We ran GAM on a (11-20)-oriented surface of rhombohedral chromium gallium nitride Cr₂GaN in #160 (thickness t = 4.2 Å) (remark: doubtful: the cells may be in different spin or electronic states, so their differences needn't come from the stated change) and found that its N(E) within ~0.2 eV of EF is 0.647 states/eV per atom and its degree of spin polarisation around EF is 43.33 %.
We ran HSE06 on a (110)-oriented surface of tetragonal intermetallic LaYAgCu in #99 (thickness t = 5.0 Å) and found that its N(E) within ~0.2 eV of EF is 0.915 states/eV per atom.
We ran PBEsol on a (001)-oriented surface of orthorhombic intermetallic Pt₅NiCu₆ in #71 (thickness t = 11.4 Å) and found that its N(E) within ~0.2 eV of EF is 1.069 states/eV per atom, its degree of spin polarisation around EF is -26.02 % and its highest spin magnetic moment among all atomic sites is 0.376 μB.
We ran HSE06 on a (0001)-oriented surface of hexagonal intermetallic ZrCu₃ in #194 (thickness t = 8.4 Å) and found that its N(E) within ~0.2 eV of EF is 0.610 states/eV per atom.
When a (110)-oriented surface of tetragonal hafnium zirconium nitride HfZr₃N₄ in #123 (thickness t = 6.8 Å) is calculated with PBEsol, the N(E) within ~0.2 eV of EF is 0.340 states/eV per atom.
When a (101)-oriented surface of tetragonal intermetallic Ag₃Cu₂ in #129 (thickness t = 11.2 Å) is calculated with HSE06, the N(E) within ~0.2 eV of EF is 0.248 states/eV per atom.
When a 2D sheet of alpha-ruthenium(III) iodide in #148 (3-layer slab) is calculated with TM, the N(E) within ~0.2 eV of EF is 1.127 states/eV per atom.
When a (110)-oriented surface of tetragonal intermetallic Ir₂CoZn in #99 (thickness t = 7.6 Å) is calculated with HSEsol, the N(E) within ~0.2 eV of EF is 0.486 states/eV per atom, the degree of spin polarisation around EF is 6.89 % and the highest spin magnetic moment among all atomic sites is 2.118 μB.
When WMo2Cr in P4mm is calculated with r2SCAN+rVV10, the N(E) within ~0.2 eV of EF is 0.515 states/eV per atom and the Fermi-surface average of vF is 4.213 10⁵ m/s.
When a (001) slab of intermetallic Cu₃Sn (around 10 Å in thickness) is calculated with HSE06, the N(E) within ~0.2 eV of EF is 0.279 states/eV per atom.
When tetragonal ytterbium ruthenium silicide YbRu₂Si₂ in #139 is calculated with r2SCAN+rVV10, the N(E) within ~0.2 eV of EF is 0.327 states/eV per atom.
We ran BEEF-vdW on a (010) film of Mg2Zn3Al2 (about 10 Å thick (on the ordered crystal's own axes), with Cd for the outermost Mg) and found that its N(E) within ~0.2 eV of EF is 0.428 states/eV per atom.